Computed values

MACE-MPA-0 (machine-learned potential) gives Cd<sub>3</sub>Zn<sub>2</sub>SeTe<sub>4</sub>(100) (I-4m2) (thickness t = 6.6 Å) a surface energy of 0.19 J/m2.